DFT results

| Crystal | Space group | Case | Theory | Remark | ¹⁴N nuclear quadrupole coupling constant [MHz] | N↑ − N↓ in the atom's Voronoi cell [electrons] |
|---|---|---|---|---|---|---|
| wurtzite gallium mononitride | P6_3mc | iron on the gallium site neighboring a nitrogen self-interstitial, charge +2, spin 2, about C1 symmetry, nucleus: N with 1 N at 1.18 Å, 1 Fe at 1.96 Å and 1 Ga at 2.00 Å, part of the defect, 1.96 Å from the atom with the most spin | r2SCAN on HSE06 geometries | may be spin-contaminated | 3.89 | -0.103 |
| 2H-aluminium nitride | - | yttrium on the aluminum site neighboring zinc on the aluminum site, charge 0, spin 1/2, about Cs symmetry, nucleus: N with 4 Al at 1.89 to 1.90 Å, 2.99 Å from the atom with the most spin, mean of 2 alike | r2SCAN on HSE06 geometries | - | -0.14 | 0.022 |
| beta-trisilicon tetranitride | P6_3/m | hafnium on the silicon site neighboring magnesium on the silicon site, charge -1, spin 1/2, about Cs symmetry, nucleus: N with 3 Si at 1.72 to 1.74 Å, 2.73 Å from the atom with the most spin, mean of 2 alike | r2SCAN on HSE06 geometries | - | -2.21 | 0.020 |
| BN | F-43m | C on N's site next to C on N's site, charge -1, spin 1/2, about C2v symmetry, nucleus: N with 4 B at 1.55 to 1.58 Å, 2.56 Å from the atom with the most spin, mean of 4 alike | r2SCAN on HSE06 geometries | - | -0.23 | 0.012 |